First-principles data

* matlockite-type SrFBr, sulfur atom occupying a bromine lattice site, site fraction 1/8: DFT (r2SCAN) net spin moment of the cell 0.998 μB, largest spin moment on one atom 0.520 μB
* w-boron nitride (11-20) surface (#186), 3.8 Å thick layer: DFT (PBE) mean distance to the nearest neighbour 1.462 Å, distance between the film's outermost nuclei 2.536 Å, shortest distance between two atoms 1.418 Å